Calculated properties

A (100)-oriented surface of Ce-Ir-Sn compound CeIr2Sn2 (P4/nmm, #129) (4.4 Å slab) was studied in r2SCAN meta-GGA, where its total magnetic moment per atom equals 0.01 μ_B/atom.
Within r²SCAN+D3(BJ), a 2D sheet of AsSeCl (P3m1, #156) (3 ML) is found to have a mean NN distance of 2.621 Å, a thickness d from the bottommost to the topmost atom of 15.36 Å and a mean interlayer d-spacing of 6.135 Å.